InScN2 (#123), +0.5% strain applied along the [001] axis by DFT (LDA) => E(ε) − E(0) 0.192 meV atom⁻¹, tension-positive uniaxial stress 1.258 GPa
ZnMg3O4 (#65), +1.5% strain applied along the [100] axis by DFT-PBE => E(ε) − E(0) 1.542 meV atom⁻¹, tension-positive uniaxial stress 3.540 GPa
Cu2CdSnO4 (C2/m), -1.2% biaxial strain in the (100) plane by PBE+D3 => E(ε) − E(0) 2.022 meV atom⁻¹, half-trace of the in-plane stress tensor (compression negative) -1.901 GPa
MoSSe, sheet, +1.6% uniaxial strain in its plane, at right angles to a shortest lattice vector by Stillinger-Weber (force field) => E(ε) − E(0) 2.270 meV atom⁻¹, 2D uniaxial stress σ (positive in tension) 1.509 N/m
GeSi2O6 (#21), +1% strain applied along the [001] axis by rigid-ion Morse (force field) => E(ε) − E(0) 0.407 meV atom⁻¹, tension-positive uniaxial stress 0.893 GPa
GeSi3 (P-4m2), -4.5% biaxial strain in the (001) plane, other dimensions held by Tersoff (force field) => E(ε) − E(0) 60.25 meV atom⁻¹, half-trace of the in-plane stress tensor (compression negative) -11.41 GPa
PtK2C2 (#164), strained +5.4% in shear between [11-20] and [1-100] by PET-MAD-S 1.6 (machine-learned potential) => E(ε) − E(0) 2.379 meV atom⁻¹, τ 0.625 GPa
Sn3GeTe4 (R3m), +2.4% biaxial strain in the (10-10) plane by PET-OMat-S (machine-learned potential) => E(ε) − E(0) 4.633 meV atom⁻¹, half-trace of the in-plane stress tensor (compression negative) 0.949 GPa
In2GeSiO7 (#8), (100) biaxial strain, ε = -0.75% by MACE-MPA-0 (machine-learned potential) => E(ε) − E(0) 0.877 meV atom⁻¹, half-trace of the in-plane stress tensor (compression negative) -1.452 GPa
beta-GaSe (P63/mmc), -1.5% biaxial strain in the (0001) plane by PBE+D3(BJ) => E(ε) − E(0) 4.373 meV atom⁻¹, half-trace of the in-plane stress tensor (compression negative) -1.784 GPa
indium monosulfide, two-dimensional crystal, uniaxial strain εxx = +2.4%, x ∥ shortest lattice vector by CHGNet 0.3.0 (machine-learned potential) => E(ε) − E(0) 1.291 meV atom⁻¹, 2D uniaxial stress σ (positive in tension) 0.494 N/m
Sc2Ti2O7 (C2/m), +1.5% uniaxial strain along [100], other dimensions held by DFT-PBEsol => E(ε) − E(0) 2.270 meV atom⁻¹, tension-positive uniaxial stress 3.980 GPa
tantalum phosphide (#109), strained +2.25% in shear between [100] and [001] by DFT-PBEsol => E(ε) − E(0) 2.727 meV atom⁻¹, τ 2.532 GPa
CuPb4Se4S4 (R3m), -1.2% biaxial strain in the (0001) plane by PET-MAD-S 1.6 (machine-learned potential) => E(ε) − E(0) 1.737 meV atom⁻¹, half-trace of the in-plane stress tensor (compression negative) -0.895 GPa
SiGeO4 (#109), +2% strain applied along the [001] axis by PBEsol+D3(BJ) => E(ε) − E(0) 5.302 meV atom⁻¹, tension-positive uniaxial stress 9.894 GPa
indium oxide (#60), -2.4% strain applied along the [001] axis by DFT-PBEsol => E(ε) − E(0) 4.561 meV atom⁻¹, tension-positive uniaxial stress -4.686 GPa
LaMnZn2 (P4/mmm), -2.25% biaxial strain in the (001) plane, other dimensions held by SevenNet-l3i5 (machine-learned potential) => E(ε) − E(0) 6.529 meV atom⁻¹, half-trace of the in-plane stress tensor (compression negative) -2.557 GPa
Ti4LaSr2NaO12 (#111), (001) biaxial strain, ε = -0.8% by r2SCAN+D3(BJ) => E(ε) − E(0) 1.599 meV atom⁻¹, half-trace of the in-plane stress tensor (compression negative) -2.780 GPa
TiHfSr2O6 (#123), -1.2% strain applied along the [001] axis by DFT-PBEsol => E(ε) − E(0) 2.052 meV atom⁻¹, tension-positive uniaxial stress -4.151 GPa
Zn2Sn3MgO6 (#6), (001) biaxial strain, ε = -1% by PBE+D3(BJ) => E(ε) − E(0) 1.189 meV atom⁻¹, half-trace of the in-plane stress tensor (compression negative) -1.084 GPa
24R-silicon carbide, +0.75% strain applied along the [0001] axis by Tersoff (force field) => E(ε) − E(0) 0.866 meV atom⁻¹, tension-positive uniaxial stress 3.756 GPa
Li4TeSeO8 (#38), (001) biaxial strain, ε = +1.5% by MACE-MPA-0+D3(BJ) (machine-learned potential) => E(ε) − E(0) 1.376 meV atom⁻¹, half-trace of the in-plane stress tensor (compression negative) 1.231 GPa
LiPS3 (#12), -1% strain applied along the [010] axis by DFT-PBE => E(ε) − E(0) 0.208 meV atom⁻¹, tension-positive uniaxial stress -0.189 GPa
SnGe (#186), (11-20) biaxial strain, ε = +2.4% by DFT-PBE => E(ε) − E(0) 10.35 meV atom⁻¹, half-trace of the in-plane stress tensor (compression negative) 2.214 GPa
Ti2SrCaO6 (#25), (001) biaxial strain, ε = -1.5% by DFT (r2SCAN) => E(ε) − E(0) 5.030 meV atom⁻¹, half-trace of the in-plane stress tensor (compression negative) -4.304 GPa
AlCuLa2 (#123), -1% strain applied along the [001] axis by PET-OMAD-S (machine-learned potential) (remark: doubtful: it relaxed to a cell whose proportions differ from the given one's by over 8%) => E(ε) − E(0) 0.185 meV atom⁻¹, tension-positive uniaxial stress -0.270 GPa
SnNi4Lu (#216), (001) biaxial strain, ε = +0.5% by CHGNet 0.3.0 (machine-learned potential) => E(ε) − E(0) 0.177 meV atom⁻¹, half-trace of the in-plane stress tensor (compression negative) 0.408 GPa
Sn2GeSiO8 (#5), (100) biaxial strain, ε = +0.75% by DFT-PBEsol => E(ε) − E(0) -0.011 meV atom⁻¹, half-trace of the in-plane stress tensor (compression negative) 0.225 GPa
magnesium germanium nitride (#156), (0001) biaxial strain, ε = -1.5% by DFT (LDA) => E(ε) − E(0) 5.568 meV atom⁻¹, half-trace of the in-plane stress tensor (compression negative) -5.327 GPa
CuLiBr2, two-dimensional crystal, -1% in-plane uniaxial strain perpendicular to the shortest lattice vector by DFT (LDA) => E(ε) − E(0) 0.237 meV atom⁻¹, 2D uniaxial stress σ (positive in tension) -0.196 N/m
Sn2PbBaO6 (#38), (001) biaxial strain, ε = +1.6% by DFT-PBE => E(ε) − E(0) 5.710 meV atom⁻¹, half-trace of the in-plane stress tensor (compression negative) 3.999 GPa
NiAs-type CuSn, -1.5% strain applied along the [0001] axis by DFT (LDA) (remark: doubtful) => E(ε) − E(0) 1.760 meV atom⁻¹